Simulation summary

Calculations on a C atom (bonded to H, O and C) of gaseous acetaldehyde (MeCHO) (isolated molecule) with PBEsol ΔSCF on r2SCAN+rVV10 geometries yield a core-level C 1s binding energy (from the vacuum level, calibrated to one measured line) of 294.02 eV and a core-level C 1s binding-energy shift (relative to C bonded to 4 H in gaseous CH4) of 3.18 eV. With scalar-relativistic r2SCAN, we obtain for a free pair of neutral xenon and barium atoms (lowest electronic state found, the interaction energy over the bare nuclei's repulsion) (remark: not checked against measurements) a screening function (0.8 Å apart) of 0.0150, a screening function (0.9 Å apart) of 0.0110, a screening function (1 Å apart) of 0.00819, a screening function (1.1 Å apart) of 0.00625, a screening function (1.2 Å apart) of 0.00487 and a screening function (1.3 Å apart) of 0.00385.